Simulation summary

O vacancy in the interfacial region of orthorhombic Hf₀.₅Zr₀.₅O₂(100) on amorphous Al₂O₃, 1.9 Å from interface 2 in a-Al₂O₃, coordinated by 3 Al; r²SCAN (remark: one site in one model; a metastable level in HSE06; not converged with the cell's size; a lower structure may be missing; the same calculation in HSE06 missed its lab check); transition level above valence band of orthorhombic Hf0.5Zr0.5O2 (+2/+1) 3.73 eV